First-principles data

Compound & Case & Functional & Remark & EA (vertical) [eV] \\
\hline
gaseous NiF(iPr-amd) & name: (N,N'-diisopropylacetamidinato)fluoronickel & ωB97M-V//ωB97X-D3(BJ) & not checked against measurements; the double hybrid and the other functionals disagree & 0.84 \\